Simulation summary

formula; symmetry; method; RPA energy relative to competing phases [meV atom⁻¹]
tetragonal ReOs2Al3Ge2; #123; the RPA on the rivals' mixture (on r2SCAN's orbitals); -2
tetragonal Hg3ZnS4; #121; the RPA on the rivals' mixture (on r2SCAN's orbitals); 44